Calculated properties

Formula  Case  Functional  Remark  Binding energy of occupied level 2, counted from the highest, with levels of like energy grouped [eV]  Binding energy of occupied level 3, counted from the highest, with levels of like energy grouped [eV]  Binding energy of occupied level 4, counted from the highest, with levels of like energy grouped [eV]  Binding energy of occupied level 5, counted from the highest, with levels of like energy grouped [eV]  Binding energy of occupied level 6, counted from the highest, with levels of like energy grouped [eV]  Binding energy of occupied level 7, counted from the highest, with levels of like energy grouped [eV]
gaseous SnH3(NCO)  name: trihydrido(isocyanato)tin  G0W0@ωB97X-D3(BJ)//ωB97X-D3(BJ)  not checked against measurements  12.8  15.1  15.6  17.1  19.0  28.4